Formula  Space group  Functional  Remark  Stiffness constant D in the magnon dispersion E = Dq² [meV Å²]  Exchange stiffness parameter [pJ/m]
TlAgMnBr5  C2/c  DFT (r2SCAN)  -  244  1.6
V5Mn4Fe  P4/mmm  DFT (r2SCAN)  may be wrong, to judge by measurements  13100  66
Rb3Ba2CeO6  C2/m  DFT (r2SCAN)  -  692  1.1
Ba2MgPtO6  Fm-3m  DFT (r2SCAN)  -  299  1.8
Sr2LaAl2O7  I4/mmm  DFT (r2SCAN)  -  779  2.1
Rb3LiMn2Br9  P-3m1  DFT (r2SCAN)  -  180  1.5
YZnF6  Fm-3m  DFT (r2SCAN)  -  1050  3.1
Na5TeO6  C2/m  DFT (r2SCAN)  -  188  0.51
VCr3  Fm-3m  DFT (r2SCAN)  may be wrong, to judge by measurements  11800  45
YPtCrO6  P-31c  DFT (r2SCAN)  -  627  2.3
TaMoCo4  F-43m  DFT (r2SCAN)  -  629  25
MgNiIr2  C2/m  DFT (r2SCAN)  -  539  4.2
YNi4Au3O12  Im-3  DFT (r2SCAN)  -  663  5.2
TaVMoFe  F-43m  DFT (r2SCAN)  -  4450  22
Sr3Fe2ZrO9  P-3m1  DFT (r2SCAN)  -  166  2.9
SrGaF6  R-3m  DFT (r2SCAN)  -  281  1.1
Ra2LaIrO6  Fm-3m  DFT (r2SCAN)  -  474  2.3
V3MnRu2  P4/mmm  DFT (r2SCAN)  -  7270  35
NiTi3S6  R-3  DFT (r2SCAN)  -  3540  2.3
KSrCu2Cl6  P-1  DFT (r2SCAN)  -  94  0.13
NbVMoFe  F-43m  DFT (r2SCAN)  -  4300  24
La5Sn3Se  P63/mcm  DFT (r2SCAN)  -  816  1.1
Ti2Se3  R-3c  DFT (r2SCAN)  -  1280  9.8
Nb2Co3Zn  P63/mmc  DFT (r2SCAN)  -  578  18